Computed values

Q: What does HISS give for Rb2Pb2S3 (C2/m, #12)?
A: The directionally averaged hole effective mass (harmonic mean) is 0.522 m_e, the Voigt–Reuss–Hill shear modulus is 7.65 GPa, the Young's modulus (Voigt–Reuss–Hill average) is 19.54 GPa, the highest zone-center phonon frequency of the computed cell is 274.2 cm-1, the Hill-averaged Poisson ratio is 0.278 and the polycrystalline P-wave velocity is 2.285 km s⁻¹.

Q: What does r2SCAN give for CdHgZn2TeSe3 (Cm)?
A: The directionally averaged hole effective mass (harmonic mean) is 0.186 m_e, the highest zone-center phonon frequency of the computed cell is 208.3 cm-1 and the mixing enthalpy with respect to Cm CdHgZn2Te4 and Cm CdHgZn2Se4 is 1.702 meV atom⁻¹.

Task: estimate the PBEsol result for CsLuO2 (R-3m, #166).
Answer: directionally averaged hole effective mass (harmonic mean) 1.056 m_e, Voigt–Reuss–Hill shear modulus 52.08 GPa, Young's modulus (Voigt–Reuss–Hill average) 131.4 GPa, single-crystal elastic constant C11 202.4 GPa and single-crystal elastic constant C12 54.21 GPa

Task: estimate the optB88-vdW result for ZnInGaZrN4 (Pm).
Answer: directionally averaged hole effective mass (harmonic mean) 0.296 m_e

Task: estimate the PBEsol result for Sc4MoWN8 (F222).
Answer: directionally averaged hole effective mass (harmonic mean) 0.906 m_e, Voigt–Reuss–Hill shear modulus 57.81 GPa, Young's modulus (Voigt–Reuss–Hill average) 153.9 GPa, highest zone-center phonon frequency of the computed cell 930.8 cm-1, mixing enthalpy with respect to Fddd Sc2WN4 and Fddd Sc2MoN4 0.117 meV atom⁻¹ and Hill-averaged Poisson ratio 0.331

Q: What does PBEsol give for MgGeSb2O8 (C2/m, #12) (remark: doubtful)?
A: The directionally averaged hole effective mass (harmonic mean) is 1.186 m_e.

Task: estimate the r2SCAN result for ordered K0.5Na0.5CuTe0.25Se0.75 (Cm, #8).
Answer: directionally averaged hole effective mass (harmonic mean) 0.224 m_e, highest zone-center phonon frequency of the computed cell 229.5 cm-1 and mixing enthalpy with respect to P-3m1 KNaCu2Te2 and P-3m1 KNaCu2Se2 11.15 meV atom⁻¹

Task: estimate the PBEsol result for ZnHfS3 (R-3c, #167).
Answer: directionally averaged hole effective mass (harmonic mean) 0.361 m_e, Voigt–Reuss–Hill shear modulus 36.81 GPa, Young's modulus (Voigt–Reuss–Hill average) 97.77 GPa, highest zone-center phonon frequency of the computed cell 391.6 cm-1, Hill-averaged Poisson ratio 0.328 and polycrystalline P-wave velocity 5.099 km s⁻¹

Task: estimate the TASK result for Cs2KIrO6 (Fm-3m, #225) (remark: doubtful).
Answer: directionally averaged hole effective mass (harmonic mean) 6.968 m_e

Q: What does PBEsol give for MgAgVO4 (I-4, #82)?
A: The directionally averaged hole effective mass (harmonic mean) is 1.934 m_e, the Voigt–Reuss–Hill shear modulus is 17.15 GPa, the Young's modulus (Voigt–Reuss–Hill average) is 46.53 GPa, the single-crystal elastic constant C11 is 78.88 GPa and the single-crystal elastic constant C12 is 53.79 GPa.

Task: estimate the SCAN result for InAl2P2Sb (I-4m2, #119).
Answer: directionally averaged hole effective mass (harmonic mean) 0.234 m_e

Task: estimate the PBEsol result for ordered Cs0.2K0.8Cl (Immm, #71) (remark: doubtful).
Answer: directionally averaged hole effective mass (harmonic mean) 1.224 m_e